First-principles data

Ba2TiMnO6 [Fm-3m]
functional: PBEsol
remark: not the ground state
bulk modulus B: 181 GPa

Cu2SiO4 [I-42d]
functional: MACE-MPA-0 (machine-learned potential)
bulk modulus B: 115 GPa

WNbSiGe [Pmm2]
functional: PBEsol
bulk modulus B: 190 GPa

Cu2ZnHfSe4 [I-4]
functional: PBEsol
bulk modulus B: 70 GPa

Zn3CdO4 [Pmmm]
functional: MACE-MPA-0 (machine-learned potential)
bulk modulus B: 157 GPa

CuZn2Al [Pmmn]
functional: PBEsol
bulk modulus B: 100 GPa

CaAg2SiSeS3 [P1]
functional: MACE-MPA-0 (machine-learned potential)
remark: doubtful: it relaxed to a cell whose proportions differ from the given one's by over 8%
bulk modulus B: 36 GPa

BaAu2Sn2 [I4/mmm]
functional: HSE12s
bulk modulus B: 61 GPa

half-Heusler MgPtSb
functional: r2SCAN
bulk modulus B: 106 GPa

Hg6Se4TeS [Cm]
functional: Stillinger-Weber (force field)
bulk modulus B: 52 GPa

Mg2PbSiAs4 [I-4]
functional: HSE06
bulk modulus B: 55 GPa

In5P2As3 [I-4m2]
functional: PBEsol
bulk modulus B: 60 GPa

Pt3Sn2Pb [R32]
functional: PET-OMat-S (machine-learned potential)
bulk modulus B: 104 GPa

Ta4Nb2C3 [P31m]
functional: PBEsol
bulk modulus B: 261 GPa

Mo4Pt [R-3m]
functional: PET-MAD-S 1.6 (machine-learned potential)
bulk modulus B: 219 GPa

TiNb2Al2 [P4/mbm]
functional: MACE-MPA-0 (machine-learned potential)
bulk modulus B: 183 GPa

TiSiC2 [P63mc]
functional: PET-OMat-S (machine-learned potential)
bulk modulus B: 180 GPa

KNa3S2 [P-4m2]
functional: PET-OMat-S (machine-learned potential)
bulk modulus B: 24 GPa

Ir5Pt [Cmmm]
functional: PBEsol
bulk modulus B: 368 GPa

Lu4O4HF3 [Pm]
functional: SevenNet-l3i5 (machine-learned potential)
bulk modulus B: 138 GPa

SrMg6In2 [P4/mmm]
functional: PET-OMat-S (machine-learned potential)
bulk modulus B: 33 GPa

CsZnSbBr5Cl [P1]
functional: PBEsol
bulk modulus B: 14 GPa

Zr2PdSi2 [P4/mbm]
functional: PBEsol
bulk modulus B: 164 GPa

Mn2Co2HfZrSi4 [C222]
functional: PET-OMat-S (machine-learned potential)
bulk modulus B: 174 GPa

MoTaW4 [Cmmm]
functional: HSE06
bulk modulus B: 301 GPa

Zr3TaN [Pm-3m]
functional: PET-OMAD-S (machine-learned potential)
bulk modulus B: 148 GPa

YVN2 [R-3m]
functional: HSE06
bulk modulus B: 217 GPa

Ca2YS3 [P-3m1]
functional: PBEsol
bulk modulus B: 74 GPa

NaAcSeTe [R3m]
functional: PET-OMat-S (machine-learned potential)
bulk modulus B: 26 GPa

Rb2YbCl4 [I4/mmm]
functional: PET-OMat-S (machine-learned potential)
bulk modulus B: 19 GPa

TiRh5 [Cmmm]
functional: PBEsol
bulk modulus B: 269 GPa

Hf2Rh2AsP [P-4m2]
functional: PBEsol
bulk modulus B: 173 GPa